| formula | space group | system | method | remark | highest Γ-point phonon frequency [cm-1] |
|---|---|---|---|---|---|
| Zn3Al | C2/m | -1% biaxial strain in the (010) plane | DFT (PBEsol) | without LO-TO splitting | 296 |
| Li7TaO6 | R3 | +2.4% biaxial strain in the (0001) plane, other dimensions held | DFT (PBEsol) | without LO-TO splitting | 712 |